When Mn substituting for Hf in Hf2Ni3Cu4 (space group C2/m) (1 in 8) is calculated with PBEsol, the substitution energy is 1.98 eV.